DFT results

cubic Ni₂TaAl [Fm3̄m, No. 225], (110) surface; RPBE; adsorption energy of whole H2O in RPBE -0.73 eV
tetragonal palladium(II) sulfide, (121) surface; RPBE; adsorption energy of whole H2O in RPBE -0.52 eV
Zr2Sb [I4/mmm], (001) surface; RPBE; adsorption energy of whole H2O in RPBE -0.42 eV
ZrPt2Cu [Pmmn], (001) surface; RPBE; adsorption energy of whole H2O in RPBE -0.24 eV
monoclinic Ni₅Pd₇ [C2/m, No. 12], (001) surface; RPBE; adsorption energy of whole H2O in RPBE -0.10 eV
orthorhombic La₃Ag₄Si₄ [Immm, No. 71], (114) surface; RPBE; adsorption energy of whole H2O in RPBE -0.56 eV
orthorhombic TiTaSi [Fmmm, No. 69], (111) surface; RPBE; adsorption energy of whole H2O in RPBE -0.75 eV
mu-W₆Fe₇, (0001) surface; RPBE; adsorption energy of whole H2O in RPBE -0.66 eV
tetragonal Tb₄Bi₃Te [I4/mmm, No. 139], (001) surface; RPBE; adsorption energy of whole H2O in RPBE -0.55 eV
orthorhombic MgCoSi₂ [Cmcm, No. 63], (010) surface; RPBE; adsorption energy of whole H2O in RPBE -0.72 eV
LaAl12 [I4/mmm], (100) surface; RPBE; adsorption energy of whole H2O in RPBE -0.13 eV
hexagonal Co₆Si₂B [P6̄2m, No. 189], (112̄1) surface; RPBE; adsorption energy of whole H2O in RPBE -0.36 eV
orthorhombic ScCoGe [Pnma, No. 62], (101) surface; RPBE; adsorption energy of whole H2O in RPBE -0.67 eV
rock-salt ZrC [Fm-3m], (100) surface; RPBE; adsorption energy of whole H2O in RPBE -0.34 eV
tetragonal ScZrN₂ [P4/mmm, No. 123], (110) surface; RPBE; adsorption energy of whole H2O in RPBE -0.32 eV
tetragonal Ru₄Al₃B₂ [P4/mmm, No. 123], (100) surface; RPBE; adsorption energy of whole H2O in RPBE -0.41 eV
chalcopyrite copper indium selenide, (110) surface; RPBE; adsorption energy of whole H2O in RPBE -0.45 eV
NdAg2Zn3 [P6/mmm], (0001) surface; RPBE; adsorption energy of whole H2O in RPBE -0.41 eV
hexagonal Pt₂InSb [P6̄m2, No. 187], (101̄0) surface; RPBE; adsorption energy of whole H2O in RPBE -0.18 eV
rhombohedral ZrNbC₂ [R3̄m, No. 166], (101̄4) surface; RPBE; adsorption energy of whole H2O in RPBE -0.39 eV
TiPtSi [Pnma], (210) surface; RPBE; adsorption energy of whole H2O in RPBE -0.69 eV
LaB2C [R-3m], (0001) surface; RPBE; adsorption energy of whole H2O in RPBE -0.63 eV